O migration in bulk Mo was studied in r²SCAN+rVV10 (remark: the same calculation in r2SCAN missed its lab check; the path in the bulk is nearly flat, and its top is unsure), where its E<sub>mig</sub> (interstitial O) equals 0.01 eV.